{"compound": "(10-10) wurtzite indium(III) phosphide surface", "space_group": "No. 186", "system": "10.8 Å thick", "method": "r²SCAN", "electron affinity χ [eV]": 4.0, "expt.": "InP (cubic, F-43m): electron affinity = 4.38 eV"}
{"compound": "S1 Sb4 Se5", "system": "neutral S_Se defect (site 1 of 3) in a sheet, supercell size: 20 atoms", "method": "PBE", "electron affinity χ [eV]": 5.0}
{"compound": "Al2 S1 Se1", "system": "two-dimensional (2D) nanosheet", "method": "PBEsol", "remark": "doubtful", "electron affinity χ [eV]": 4.1}
{"compound": "dibarium stannate", "system": "slab model of the (001) surface, roughly 13 Å in thickness, outermost Ba sites occupied by Sr", "method": "PBE", "electron affinity χ [eV]": 2.0}
{"compound": "(010) Hf2 In2 O7 surface", "space_group": "No. 12", "system": "9.0 Å thick", "method": "PBEsol", "electron affinity χ [eV]": 4.3}
{"compound": "(11-20) As1 Ga3 Sb2 surface", "space_group": "No. 156", "system": "6.3 Å thick", "method": "PBEsol", "electron affinity χ [eV]": 4.7}
{"compound": "Ba2HfO4", "space_group": "I4/mmm", "system": "(001) surface, 13.5 Å film", "method": "HSE06@PBE", "electron affinity χ [eV]": 0.8}
{"compound": "Ga2 Se1 Te1", "space_group": "No. 160", "system": "two-dimensional (2D) nanosheet, 3 ML", "method": "PBE+D3", "remark": "doubtful", "electron affinity χ [eV]": 4.8}
{"compound": "GaAlBi2", "space_group": "P3m1", "system": "(11-20) surface, 6.7 Å film", "method": "RPBE", "electron affinity χ [eV]": 4.2}
{"compound": "SnGeSeTe", "space_group": "R3m", "system": "(11-20) surface, 8.4 Å film", "method": "r2SCAN+rVV10", "electron affinity χ [eV]": 4.0}
{"compound": "(010) Ge3 S1 Se1 Te1 surface", "space_group": "No. 8", "system": "10.0 Å thick", "method": "r²SCAN", "electron affinity χ [eV]": 4.3}
{"compound": "(110) zinc-blende aluminium arsenide surface", "system": "16.1 Å thick", "method": "revPBE+D3(BJ)", "electron affinity χ [eV]": 4.3, "expt.": "AlAs (zincblende, F-43m): electron affinity = 3.5 eV (298 K)"}
{"compound": "(11-20) Pb2 S1 Se1 surface", "space_group": "No. 156", "system": "7.6 Å thick", "method": "PBE", "electron affinity χ [eV]": 3.0}
{"compound": "AlBNP", "space_group": "P3m1", "system": "(11-20) surface, 9.5 Å film", "method": "MS2", "electron affinity χ [eV]": 3.2}
{"compound": "(001) aragonite-type strontium carbonate surface", "system": "8.4 Å thick", "method": "PBEsol", "remark": "doubtful", "electron affinity χ [eV]": 0.7}
{"compound": "Al3 Ga1 Se4", "system": "two-dimensional (2D) nanosheet", "method": "HSE06", "remark": "doubtful", "electron affinity χ [eV]": 3.5}